SiHOC(CH3)(CHC(CH3)(O))* → acac* + SiH* on Mo(111), acac: acetylacetonate / r2SCAN+rVV10//rev-vdW-DF2 (remark: the same calculation in rev-vdW-DF2 missed its lab check; the barrier may be far too high, as the path may not begin at the reactant's lowest pose; no saddle, as the path falls straight to the products) / E_a along the proposed path (from the adsorbed reactant) 0.45 eV